DFT results

| Formula | Symmetry | Functional | Work function [eV] |
|---|---|---|---|
| FeSi₂₆C₂₇(110) slab | F-43m | DFT-r2SCAN | 5.26 |
| TiNbAs(112) slab | Pnma | DFT-r2SCAN | 4.06 |